DFT results

crystal  space group  functional  result
cubic Ag1 Cs2 F6 Sc1  Fm3̄m  PBE0  magnetic moment 0.00 μ_B/atom
RbMn3AlO8  R-3m  r2SCAN+rVV10  enthalpy of formation -2.34 eV/atom